Simulation summary

Task: estimate the r2SCAN+rVV10 result for glassy (SiO2)0.4(ZrO2)0.31(Al2O3)0.148(B2O3)0.142 (remark: a learned potential made the glass).
Answer: density 3.149 g/cm³, Young's modulus 82.9 GPa, mean coordination of the cations 4.41, mean bond length 1.797 Å and formation energy -3.06 eV/atom

Task: estimate the r2SCAN+rVV10 result for glassy (ZrO2)0.444(La2O3)0.16(SiO2)0.321(Al2O3)0.074 (remark: a learned potential made the glass).
Answer: density 4.758 g/cm³, Young's modulus 98.0 GPa, mean coordination of the cations 5.74, mean bond length 2.135 Å and formation energy -3.47 eV/atom

Task: estimate the r2SCAN+rVV10 result for amorphous Ta70Al30 oxide (remark: a learned potential made the glass).
Answer: density 6.549 g/cm³, Young's modulus 96.6 GPa, mean coordination of the cations 5.19, mean bond length 1.911 Å and formation energy -3.06 eV/atom

Task: estimate the r²SCAN result for glassy (In2O3)0.667(ZrO2)0.2(HfO2)0.133 (remark: a learned potential made the glass).
Answer: static dielectric constant 18.6

Q: What does r²SCAN give for glassy (In2O3)0.5(SiO2)0.413(Al2O3)0.087 (remark: a learned potential made the glass)?
A: The static dielectric constant is 11.7.

Task: estimate the r²SCAN result for melt-quenched amorphous Fe64Ni24P12 (at.%) (remark: a learned potential made the glass).
Answer: density 7.611 g/cm³, mean coordination 12.3, mean bond length 2.543 Å and formation energy -0.0569 eV/atom

Q: What does HSE06 give for glassy (Al2O3)0.333(MgO)0.48(SiO2)0.187 (remark: a learned potential made the glass)?
A: The computed gap with tail states is 5.05 eV.

Q: What does r²SCAN give for glassy Al-Si-O (cation ratio Al:Si = 56:44) (remark: a learned potential made the glass)?
A: The computed gap with tail states is 4.58 eV.

Task: estimate the r²SCAN result for glassy (In2O3)0.574(Ga2O3)0.165(MgO)0.139(ZnO)0.122 (remark: a learned potential made the glass).
Answer: static dielectric constant 15.5

Task: estimate the r²SCAN result for amorphous Si53Ca47 oxynitride with 16% N (remark: a learned potential made the glass).
Answer: static dielectric constant 9.33

Q: What does r2SCAN+rVV10 give for amorphous In77Al16Sn7 oxide (remark: a learned potential made the glass)?
A: The density is 6.325 g/cm³, the Young's modulus is 111 GPa, the mean coordination of the cations is 5.45, the mean bond length is 2.107 Å and the formation energy is -1.99 eV/atom.

Task: estimate the r2SCAN with HSE06's shift result for glassy As31Te31Se38 (at.%) (remark: a learned potential made the glass; this method failed a lab check: Tauc gap, between like materials).
Answer: computed Tauc gap 0.940 eV

Q: What does r²SCAN give for amorphous Sn56In20Si15Ga9 oxide (remark: a learned potential made the glass)?
A: The static dielectric constant is 13.1.

Task: estimate the r2SCAN with HSE06's shift result for glassy (Y2O3)0.37(SiO2)0.37(TiO2)0.164(HfO2)0.096 (remark: a learned potential made the glass).
Answer: computed Tauc gap 4.95 eV and refractive index at 633 nm 1.907

Task: estimate the r2SCAN+D3 result for amorphous Ge27Si20Te53 (remark: a learned potential made the glass).
Answer: formation energy 0.0602 eV/atom

Task: estimate the r2SCAN with HSE06's shift result for glassy (SnO2)0.75(Ga2O3)0.219(In2O3)0.031 (remark: a learned potential made the glass).
Answer: refractive index at 633 nm 2.048

Task: estimate the r2SCAN with HSE06's shift result for glassy SiO0.27N1.153 (remark: a learned potential made the glass).
Answer: computed Tauc gap 4.62 eV and refractive index at 633 nm 1.961

Task: estimate the r2SCAN+rVV10 result for glassy (Al2O3)0.724(HfO2)0.19(BaO)0.086 (remark: a learned potential made the glass).
Answer: density 4.201 g/cm³, Young's modulus 141 GPa, mean coordination of the cations 4.99, mean bond length 1.948 Å and formation energy -3.29 eV/atom

Task: estimate the r2SCAN with HSE06's shift result for glassy (SnO2)0.775(In2O3)0.11(Al2O3)0.046(ZnO)0.069 (remark: a learned potential made the glass).
Answer: computed Tauc gap 2.23 eV and refractive index at 633 nm 2.074

Task: estimate the r²SCAN result for amorphous Hf77Si23 oxide (remark: a learned potential made the glass).
Answer: static dielectric constant 14.7

Q: What does r2SCAN+rVV10 give for glassy (Al2O3)0.476(SiO2)0.387(Li2O)0.137 (remark: a learned potential made the glass)?
A: The density is 2.739 g/cm³, the Young's modulus is 107 GPa, the mean coordination of the cations is 4.24, the mean bond length is 1.792 Å and the formation energy is -3.05 eV/atom.

Task: estimate the r2SCAN with HSE06's shift result for glassy Si0.48Al0.34Ca0.18O0.986N0.443 (remark: a learned potential made the glass).
Answer: computed Tauc gap 5.20 eV and refractive index at 633 nm 1.747

Task: estimate the r2SCAN+rVV10 result for amorphous Si78P12Al10 oxide (remark: a learned potential made the glass).
Answer: density 2.312 g/cm³, Young's modulus 70.8 GPa, mean coordination of the cations 4.03, mean bond length 1.624 Å and formation energy -2.89 eV/atom

Task: estimate the r2SCAN+rVV10 result for glassy (HfO2)0.542(Al2O3)0.157(ZrO2)0.253(La2O3)0.048 (remark: a learned potential made the glass).
Answer: density 7.071 g/cm³, Young's modulus 143 GPa, mean coordination of the cations 6.11, mean bond length 2.101 Å and formation energy -3.61 eV/atom